Computed values

crystal; space group; system; functional; remark; surface energy [J/m²]; experiment
ZnSe; R3m, No. 160; (11-20) slab, 9.9 Å slab; PBEsol; -; 0.38; ZnSe (F-43m): surface energy 0.6 J/m² ((110) face, fracture energy, fracture experiments)
In2GaP2Sb; Cm, No. 8; (010) slab, 8.4 Å slab; SevenNet-l3i5 (machine-learned potential); -; 0.45; -
Mn2Ag2AsS6; C2/m, No. 12; (110) slab, 10.1 Å slab; LDA; "not the ground state; doubtful: it includes the strain energy of another functional's geometry"; 0.52; -
FeCoNi3; I4mm, No. 107; (110) slab, 5.2 Å slab; LDA; doubtful: it includes the strain energy of another functional's geometry; 3.37; -
Mo3MnAl2C2; P3m1, No. 156; (11-20) slab, 7.4 Å slab; HSE06; doubtful: it includes the strain energy of another functional's geometry; 2.39; -
LiO2; Pa-3; (001) surface, 4.8 Å film; r2SCAN; doubtful: the cells may be in different spin or electronic states, so their differences needn't come from the stated change; 0.07; -
FeIr2; C2/m; (100) surface, 9.3 Å film; HSE12s; "not the ground state; doubtful: it includes the strain energy of another functional's geometry"; 2.65; -
Nb4CuGaC2; P-6m2, No. 187; (11-20) slab, 6.2 Å slab; r2SCAN; doubtful: it includes the strain energy of another functional's geometry; 2.43; -
Pt7Ag5; P2/m, No. 10; (100) slab, 17.8 Å slab; TM; doubtful: it includes the strain energy of another functional's geometry; 2.10; -
FeSi-type PdGa; -; (001) slab, 7.3 Å slab; r2SCAN+D3(BJ)-ATM; doubtful: it includes the strain energy of another functional's geometry; 1.39; -
BaSnS3; Pnma, No. 62; (010) slab, 3.9 Å slab; PBEsol; -; 0.27; -
RhPt2Cu8; C2/m, No. 12; (001) slab, 11.1 Å slab; r2SCAN+rVV10; doubtful: it includes the strain energy of another functional's geometry; 2.33; -
Ti5Ru4Zn; P4/mmm; (110) surface, 8.6 Å film; HSE06; doubtful: it includes the strain energy of another functional's geometry; 2.69; -
Ba2Cu2BiS5; C2/m; (010) surface, 6.0 Å film; r2SCAN; -; 0.66; -
Ag3AsSe4; Pmn21, No. 31; (100) slab, 8.0 Å slab; PBEsol; -; 0.21; -
Au3In4Bi3; P3m1, No. 156; (11-20) slab, 4.4 Å slab; r2SCAN; -; 0.38; -
Nb3WMo2; Cmmm, No. 65; (100) slab, 9.0 Å slab; HSE06; doubtful: it includes the strain energy of another functional's geometry; 2.86; -
La2PdGe2; C2/m; (010) surface, 4.4 Å film; HSE06; doubtful: it includes the strain energy of another functional's geometry; 1.10; -
UCuSb2; P4/nmm; (100) surface, 8.6 Å film; PBEsol; -; 1.14; -
La4YSe5; I4/m, No. 87; (001) slab, 11.9 Å slab; LDA; doubtful: it includes the strain energy of another functional's geometry; 0.67; -
Ti2Fe3Sb2; R3m; (11-20) surface, 4.2 Å film; MACE-MPA-0 (machine-learned potential); -; 1.39; -
NpCu2Ge2; I4/mmm; (100) surface, 6.0 Å film; PBEsol; -; 1.70; -
tetragonal CaCl2; -; (101) slab, 6.9 Å slab; PBEsol; -; 0.30; -
YNbN2; Pnma, No. 62; (100) slab, 8.4 Å slab; AM05; doubtful: it includes the strain energy of another functional's geometry; 2.76; -